Computed values

| formula | space group | case | method | remark | calculated E_gap [eV] |
|---|---|---|---|---|---|
| PdNiPt₂Se₈ | P1̄ | - | SG4 | - | 0.00 |
| PtRh₆Cr | P4/mmm | - | r2SCAN | - | 0.00 |
| Ni₅B₂ | Cmmm | - | HSE06 | - | 0.00 |
| AgGaKFrCl₆ | F4̄3m | - | RS-DDH | - | 3.25 |
| Sn₂MgS₂Se | I4mm | - | HSE06 | - | 0.71 |
| InMo₄Ti | F4̄3m | - | MS-B86bl | - | 0.00 |
| GaAuClBr₃ | P1 | - | PBEsol | doubtful | 2.33 |
| C7H10O5 | P1 | - | HSE06 | - | 6.63 |
| Ag₂YMg | P4/mmm | - | PBEsol | - | 0.00 |
| CaBaAsBr | R3̄m | - | HSE06 | - | 2.83 |
| Si₂CN₄ | Aea2 | ε_biax = -4.5% in the (010) plane | HSE06 | - | 5.72 |
| Ru₂TaZr | P4/mmm | - | HSE06 | - | 0.00 |